B3LYP-D4/C-PCM with no outer waters predicts that [Zn(HPO₄)(H₂O)₅](aq) (octahedral, singlet, ligand bound by 1 phosphoryl O, protonated at phosphoryl O; ligand, in any protonation state: phosphate) has a bond length from Zn to the ligand's phosphoryl O of 2.022 Å, a length of the shortest Zn–OH₂ bond of 2.153 Å and a longest Zn–OH2 bond length of 2.169 Å.